Computed values

Ba2TiSnO6 (P4/mmm), +2% [100] uniaxial strain | DFT (PBEsol) | calculated energy gap: 2.24 eV
Sn3S4Se2 (Cm), -2.25% (001) biaxial strain, out-of-plane dimension fixed | HSE06@PBE | calculated energy gap: 1.45 eV